At the LDA on r²SCAN+rVV10 geometries level, a Pca2_1 Hf0.5Zr0.5O2(001) ferroelectric capacitor with Si-terminated CoSi2(001) electrodes under short-circuit boundary conditions (8 cation planes thick, ordered alloy, fluorite-type CoSi2 strained to fit the film, abrupt single-domain model, polarization counted from cubic fluorite, with 1/2 O removed for each outermost cation at its top interface, polarized away from the top interface) (remark: not checked against measurements; the electrode is strained by up to 5.1%; includes any change in the interface's reconstruction) shows an O extraction energy from the stoichiometric interface (μ_O from O2 at 0 K, no correction applied) of 4.68 eV per O removed.
According to LDA on r²SCAN+rVV10 geometries, a shorted capacitor of polar (Pca21) HfO2 (001) between Ti-ended TiN(111) electrodes (8 cation planes thick, rock-salt TiN strained to fit the film, abrupt single-domain model, polarization counted from cubic fluorite, with 1 O removed for each outermost cation at its top interface, polarized away from the top interface) (remark: not checked against measurements; an energy is sensitive to spin; includes any change in the interface's reconstruction) has an O extraction energy from the stoichiometric interface (μ_O from O2 at 0 K, no correction applied) of 5.90 eV per O removed.
At the LDA on r²SCAN+rVV10 geometries level, the short-circuited TiN(111)/Pca2_1-Hf0.5Zr0.5O2(001)/TiN(111) heterostructure with each electrode terminated by its N plane (8 cation planes thick, ordered alloy, rock-salt TiN strained to fit the film, abrupt single-domain model, polarization counted from cubic fluorite, with 1 O removed for each outermost cation at its top interface, polarized toward the top interface) (remark: not checked against measurements; an electrode reconstructed; an electrode reconstructed in the reference capacitor; includes any change in the interface's reconstruction) shows an O extraction energy from the stoichiometric interface (μ_O from O2 at 0 K, no correction applied) of 2.82 eV per O removed.